4H-silicon carbide, complex of Mg incorporated on the Si sublattice and Sc incorporated on the Si sublattice, 4H polytype, charge +1, spin 2, on the hexagonal site of Si and the quasi-cubic site of Si, about Cs symmetry, nucleus: C with 3 Si at 1.86 to 1.88 Å and 1 Sc at 2.16 Å, with the most spin by r2SCAN on HSE06 geometries (remark: the ground state is unsure) → Voronoi spin population of the atom 0.552 electrons
amorphous oxide of Ga and Zn in the atomic ratio 1:5, Zn atom (bonded to 4 O; to 5 O without the defect; 2.30 Å from the defect) at an O vacancy holding two H (charge +2; as one H on metal and a hydroxyl; the missing O was bonded to 1 Ga and 3 Zn; nearest metals Ga at 1.7 Å, Zn at 2.1 Å, Zn at 2.1 Å, Zn at 2.3 Å and Zn at 3.4 Å) by r²SCAN (remark: not checked against measurements; a learned potential made the glass; without the cell's charged background, about 0.2 eV higher per unit of positive charge; with the core hole its sign may differ) → initial-state Zn 1s core-level shift (CLS) from the mean Zn binding energy in the defect-free film 0.17 eV, initial-state ΔBE(Zn 1s) vs. the same atom without the defect 0.34 eV
Si dangling-bond defect of the Si_2O≡Si type near the interface of HfO2 on Si(001), 0.4 Å into the Si from interface 1, the upper (001) face of Si against HfO2, total charge +1, reaction: Si-H → bare Si + H in a nearby bond by HISS (remark: one path at one site in one model; the same calculation in HSE06 missed its lab check) → backward barrier 1.04 eV
MgZnO2 (Pmc21), interstitial Co, an ordered alloy, with the pure elements as reservoirs by HSE06 (remark: a lower state may be missing; a hybrid suits this metal reservoir poorly; not checked against measurements) → defect formation energy at mid-gap 1.16 eV, most stable charge state with the Fermi level at midgap 2 e, formation energy at the VBM for charge state +2 -2.71 eV, formation energy at the VBM for charge state +1 0.13 eV